r²SCAN + transition-state theory predicts that interstitial H in amorphous In-Ge oxide (In:Ge = 5:1) (155-atom sample no. 2) (remark: a learned potential made the glass; not checked against measurements) has a ratio of the proton's diffusivity to the deuteron's (at 100 °C) of 1.4, a ratio of the proton's diffusivity to the deuteron's (at 200 °C) of 1.3, a ratio of the proton's diffusivity to the deuteron's (at 300 °C) of 1.3 and a ratio of the proton's diffusivity to the deuteron's (at 400 °C) of 1.3.

r²SCAN + transition-state theory gives H interstitial in an amorphous Ga-Zn mixed oxide (Ga:Zn = 1:1 by moles of metal) (162-atom sample no. 7) (remark: a learned potential made the glass; not checked against measurements) a ratio of the proton's diffusivity to the deuteron's (at 100 °C) of 1.9, a ratio of the proton's diffusivity to the deuteron's (at 200 °C) of 1.6 and a ratio of the proton's diffusivity to the deuteron's (at 300 °C) of 1.5.